First-principles data

| Crystal | Space group | System | Functional | Remark | ¹⁰⁵Pd axial hyperfine constant b (with A∥ = a + 2b) [MHz] |
|---|---|---|---|---|---|
| rutile titania | P4₂/mnm, No. 136 | palladium substitutional on titanium, charge +1, spin 1/2, about C1 symmetry, nucleus: Pd with 6 O at 1.94 to 1.98 Å, part of the defect, 1.94 Å from the atom with the most spin | r²SCAN on HSE06 geometries | transition-metal guests' couplings missed their lab check; a lower, rearranged state exists; the orbital term is left out, and may be large | 8.25 |
| rutile SnO2 | P42/mnm | Pd on Sn's site, charge +1, spin 1/2, about C2v symmetry, nucleus: Pd with 6 O at 1.95 to 2.00 Å, part of the defect, 1.95 Å from the atom with the most spin | DD-PBE0 on HSE06 geometries | transition-metal guests' couplings missed their lab check; the orbital term is left out, and may be large | 9.64 |